Simulation summary

compound & symmetry & method & colour CIELAB (L*) & colour CIELAB (a*) & colour CIELAB (b*) & colour CIELAB (C*) \\
\hline
intermetallic Mg3Cu8Ga & R3m, rhombohedral & r²SCAN & 87 & -1 & 6 & 6 \\
intermetallic Cu2Au2Zn3 & R-3m, rhombohedral & r²SCAN & 88 & 4 & 19 & 19 \\
NbV2W & P4/mmm & r²SCAN & 80 & -1 & 0.00 & 1 \\
Y4CSe3 & Cmmm, orthorhombic & r²SCAN & 56 & -4 & 2 & 4 \\
La4As2PSe & P2/m & r2SCAN+rVV10 & 62 & 0.00 & 1 & 1 \\
intermetallic ZrFe4Pt & F-43m, cubic & r²SCAN & 82 & 1 & 6 & 6 \\
vanadium gallium nitride V4Ga2N & I41/amd, tetragonal & r²SCAN & 79 & -1 & 6 & 6 \\
calcium nickel silicide CaNi5Si2 & Immm, orthorhombic & r²SCAN & 82 & 1 & 6 & 6 \\